Simulation summary

compound & space group & theory & energy of formation [eV per atom] & measured \\
\hline
Sr2Pt2Au & Immm & r²SCAN & -0.89 & - \\
barium disulfide (BaS2) & C2/c & r²SCAN & -1.67 & - \\
Tl2SiTe3 & Pnma & r2SCAN+rVV10 & -0.23 & - \\
boron trioxide (B2O3) & Aea2 & r²SCAN & -2.52 & B2O3 (phase not stated): formation enthalpy = -1273.5 kJ/mol (298.15 K) \\
ThBeSi & P63/mmc & r²SCAN & -0.69 & - \\
Sc6Ti2O13 & Amm2 & r²SCAN & -3.71 & - \\
Cs2BaGeCl6 & Cm & r²SCAN & -2.05 & - \\
InAlO3 & C2/m & r²SCAN & -2.54 & - \\
Rb4LiSn8TeI3Cl16 & P1 & HSEsol & -1.23 & - \\
Ca3Mg6Ge2Si3 & P63/m & r²SCAN & -0.41 & - \\
K4RuGe & P4/nmm & r²SCAN & -0.06 & - \\
Li2Cu5S5 & R3m & r²SCAN & -0.57 & - \\
Cu2HgSiSe4 & I-42m & r²SCAN & -0.36 & - \\
CoNiBe6 & P4/mmm & r²SCAN & -0.20 & - \\
Al7B18 & R-3m & r²SCAN & -0.02 & - \\
Ta6Si2O11 & P-3m1 & r²SCAN & -2.51 & - \\
Al2H & P4_2/mnm & r²SCAN & 0.34 & - \\
Te2Se & C2 & r²SCAN & -0.01 & - \\
BeI2 & Pna21 & r²SCAN & -0.65 & BeI2 (phase not stated): formation enthalpy = -192.5 kJ/mol (298.15 K) \\
gadolinia (Gd2O3) & P-1 & r²SCAN & -3.69 & Gd2O3 (Ia-3): formation enthalpy = -1820 kJ/mol \\
Li3PbSb3Te7 & R3 & r²SCAN & -0.50 & - \\
ordered Cs2ZnSn0.5Ge0.5Te4 & F222 & r2SCAN+rVV10 & -0.78 & - \\
TlBiS4 & Ibca & r2SCAN+rVV10 & -0.30 & - \\
NbMo2Al & Ama2 & r²SCAN & -0.27 & - \\